Computed values

orthorhombic gallium orthoniobate (GaNbO4) (Cmmm), (010) facet, 6.7 Å thick film | DFT (PBEsol) | ionization potential (IP): 7.3 eV
CuPt-ordered GaInSb2, (11-20) facet, 6.7 Å thick film | DFT (PBE) | ionization potential (IP): 4.6 eV
Mg4S2SeTe (P3m1), (11-20) surface, 8.4 Å film | DFT (PBE) | ionization potential (IP): 5.9 eV
rhombohedral GeBi2Te4 (R-3m), nanosheet, 2 layers thick | rev-vdW-DF2 | ionization potential (IP): 5.0 eV
orthorhombic dibismuth triselenide (Bi2Se3) (Pnma), (100) facet, 11.7 Å thick film | WC | ionization potential (IP): 5.3 eV
tetragonal copper indium ditelluride (CuInTe2) (I-42d), (110) facet, 6.7 Å thick film | PBEsol+D3 | ionization potential (IP): 4.9 eV
aluminium monosulfide (AlS), nanosheet | HSE06 hybrid DFT | ionization potential (IP): 6.6 eV
Sb2O2BrI (P4mm), sheet, 2 layers | HSE06 hybrid DFT (remark: doubtful) | ionization potential (IP): 7.0 eV